Simulation summary

compound  symmetry  system  theory  remark  ⁶⁹Ga principal hyperfine coupling constant (smallest in magnitude) [MHz]  gallium-69 hyperfine parameter along the principal axis of second-strongest coupling [MHz]  largest-magnitude principal value of the ⁶⁹Ga hyperfine tensor [MHz]
hexagonal GaN  -  P<sub>N</sub>-Mg<sub>Ga</sub> associate, charge 0, spin 1/2, about C3v symmetry, nucleus: Ga with 3 N at 1.92 to 1.95 Å and 1 P at 2.23 Å, 2.23 Å from the atom with the most spin, mean of 3 alike  HSE06  the isotropic part lacks core polarization  -36.2  -46.5  -47.4
zinc-blende GaP  -  H<sub>i</sub>-N<sub>P</sub> associate, charge 0, spin 1/2, about C3v symmetry, nucleus: Ga with 1 H at 2.12 Å and 3 P at 2.33 Å, with the most spin  HSE06  the isotropic part lacks core polarization  1009  1009  1338
zinc-blende GaAs  No. 216  Ir<sub>Ga</sub>, charge +1, spin 1/2, about C3v symmetry, nucleus: Ga with 4 As at 2.45 to 2.46 Å, 7.02 Å from the atom with the most spin, mean of 3 alike  HSE06  sensitive to the k-mesh; rough, as it's sensitive to the k-mesh; the isotropic part lacks core polarization  18.0  18.1  20.9
beta-Ga<sub>2</sub>O<sub>3</sub>  -  V<sub>O</sub>-Ca<sub>Ga</sub> associate, charge 0, spin 1/2, on the O site with 3 Ga at a mean 1.91 Å and the Ga site with 6 O at a mean 2.00 Å, about C1 symmetry, nucleus: Ga with 3 O at 1.83 to 1.86 Å, with the most spin  HSE06  this charge is never the stable one; the isotropic part lacks core polarization  2171  2171  2418